Simulation summary

Compound	Symmetry	Case	Theory	Result	measured
wurtzite-derived Zn2SbN3	Cmc21	-	HSEsol	cell volume per atom 12.6 Å^3/atom	-
stannite Cu2HgSiTe4	I-42m	-	HSEsol	calculated bandgap 0.87 eV	-
Al7Ge33	P-3, trigonal	-	r²SCAN	calculated bandgap 0.00 eV	-
Pb2O3	R-3	-	DD-r²SCANH with spin-orbit coupling	DD-r²SCANH direct–fundamental gap difference E_g,dir − E_g 0.43 eV	-
Y4C4Te (001)	P-1, triclinic	-	r²SCAN+rVV10	work function φ 4.05 eV	-
magnesium telluride (MgTe)	Pa-3, cubic	-	r²SCAN+rVV10	mass density 4.11 g/cm3; energy relative to competing phases 83 meV atom⁻¹; E_coh per atom 3.11 eV/atom	MgTe (phase not stated): cohesive energy 2.86 eV per atom (heats of formation); MgTe (wurtzite, P63mc): density 3.85 g/cm³
Li2La8Si6O24(O2)	P-3, trigonal	-	G0W0 from r²SCAN, before the exciton	calculated G₀W₀ quasiparticle gap (excitonic effects neglected) 5.86 eV	-
Zr2MoMnGe2	P-4m2	(110) surface	r²SCAN	surface energy 1.83 J/m^2	-
SnV2I6	P-31m, trigonal	-	r²SCAN+rVV10	heat of formation -0.72 eV/atom	-
BiInO4	P2/c, monoclinic	-	r²SCAN	mass density 8.22 g/cm3; E_coh per atom 3.97 eV/atom	-
MoSiAs	Pnma	-	LDA	total magnetic moment per atom 0.00 μB per atom	-
BaLaCuThS5 (111)	Fmmm, orthorhombic	-	r²SCAN	surface energy 0.61 J/m^2	-
Sc4Sn3O12	P-1, triclinic	-	HSE	calculated minimum direct band gap 4.89 eV	-
Sr16Ti6IrNbO32	P1, triclinic	-	r²SCANh	calculated E_g (with SOC) 1.66 eV; mass density 5.40 g/cm3; energy relative to competing phases -3 meV atom⁻¹	-
LiSiB	F-43m, cubic	-	r²SCAN	mass density 2.45 g/cm3; energy relative to competing phases 38 meV atom⁻¹; E_coh per atom 4.32 eV/atom	-
AgAl2O4	P21/m	-	GGA-PBEsol	rigidity modulus 48 GPa; elastic modulus 126 GPa	-
Li3SeF	Pm-3m	-	r²SCAN	mass density 3.17 g/cm3; energy relative to competing phases 62 meV atom⁻¹; E_coh per atom 3.69 eV/atom	-
HgCdGeS4	I-4, tetragonal	-	HSE06+D3	calculated minimum direct band gap 2.70 eV; calculated E_g (with SOC) 2.67 eV; mass density 5.07 g/cm3; energy relative to competing phases 10 meV atom⁻¹	-
Mg5Ag4Ga2 (110)	Pbam, orthorhombic	-	r²SCAN	work function φ 3.97 eV	-
Co6Ge2B	Amm2, orthorhombic	-	r²SCAN	specific surface energy of the easiest face in its most favourable termination 1.16 J/m^2; work function of the most stable termination of the lowest-energy surface 4.87 eV	-
BeGa2Si2O8 (101)	I4_1/acd, tetragonal	-	r²SCAN	surface energy 1.65 J/m^2	-
ordered Ga0.2Al0.8As	I-4, tetragonal	-	r²SCAN+rVV10	cell volume per atom 22.7 Å^3/atom	-
Ho3Ni6Si2	Im-3m, cubic	-	r²SCAN	rigidity modulus 78 GPa; elastic modulus 195 GPa	-
B20 cobalt monogermanide (100)	-	-	r²SCAN	surface energy 1.12 J/m^2	-
CsTi2OTe2	P4/mmm, tetragonal	-	r²SCAN	cell volume per atom 25.8 Å^3/atom	-
barium platinate (BaPtO3)	P6_3/mmc, hexagonal	-	r²SCAN	heat of formation -1.61 eV/atom	-
boron monoselenide (BSe)	R-3m, rhombohedral	-	HSE06+D3	cell volume per atom 15.4 Å^3/atom	-
lanthanum(III) molybdate (La2Mo3O12)	C2/c, monoclinic	-	r²SCAN+U	mass density 4.87 g/cm3; energy relative to competing phases -6 meV atom⁻¹	density 4.77 g/cm³ (289 K)
NaGdGe38Se8S32	P1	-	r²SCAN	cell volume per atom 22.8 Å^3/atom	-
Sr3Sn2Se2S3	R-3m, rhombohedral	-	HSE	calculated bandgap 1.26 eV	-
CuRh2O3(OH)	P2_1/m, monoclinic	-	r²SCAN+D4	heat of formation -0.90 eV/atom	-
TaAlB4	Immm	interstitial H	r²SCAN	Δμ_tot of the cell upon incorporation of a single H atom 0.00 Bohr magnetons	-